Calculated properties

Pb3ZrTiRuO9 (space group Amm2), under biaxial strain of -1.2% in the (100) plane | r²SCAN+rVV10 | DOS near EF (about ±0.4 eV): 0.122 states/eV per atom | spin polarisation near the Fermi level: -92.50 % | largest single-site spin moment (m_max): 1.206 μB | E_strain: 3.430 meV per atom | mean in-plane stress (negative in compression): -3.646 GPa
Ba5Al6 (space group P-6m2) | PBEsol | DOS near EF (about ±0.4 eV): 0.658 states/eV per atom | Hill shear modulus: 18.19 GPa | modulus of elasticity (Hill average): 45.45 GPa | C11: 59.76 GPa | C12: 10.13 GPa | C13: 18.10 GPa
ScHf2Fe9 (space group R-3m), +4.5% biaxial strain in the (0001) plane, other dimensions held | PBEsol | DOS near EF (about ±0.4 eV): 0.937 states/eV per atom | spin polarisation near the Fermi level: -1.97 % | largest single-site spin moment (m_max): 2.217 μB | mean in-plane stress (negative in compression): 12.62 GPa
CrWB4 (space group P6/mmm) | r²SCAN+SOC | DOS near EF (about ±0.4 eV): 0.354 states/eV per atom | largest single-site spin moment (m_max): 2.222 μB | magnitude of the largest atomic orbital magnetic moment: 0.004 μB
Y10CdAg (space group Cmmm) | r2SCAN | DOS near EF (about ±0.4 eV): 1.442 states/eV per atom | E − E(I4/mmm ordering): -0.907 meV per atom
WAl12 (space group Im-3) | optB88-vdW | DOS near EF (about ±0.4 eV): 0.330 states/eV per atom
Mg2GdLi (space group I4/mmm), lattice fixed to that of Mg2GdAg | TASK | DOS near EF (about ±0.4 eV): 0.403 states/eV per atom | largest single-site spin moment (m_max): 7.276 μB
Sr2Bi2S7 (space group Imma) | PBEsol (remark: doubtful) | DOS near EF (about ±0.4 eV): 0.235 states/eV per atom